Simulation summary

We ran r²SCAN+rVV10 on a free-standing (100) film of 6 cation layers cut from tetragonal (P42/nmc) HfO2 (indexed on a 3.6 × 3.6 × 5.2 Å cell, bare) (remark: not checked against measurements; the film left that phase as it relaxed, and what it became depends on the search) and found that its excess stress per face along the cell's 5.16 Å edge (positive if tensile) is -5.99 N/m, its excess stress per face perpendicular to the cell's 5.16 Å edge (positive if tensile) is 9.43 N/m and its magnitude of the shear excess stress per face along the cell's 5.16 Å edge is 0.03 N/m.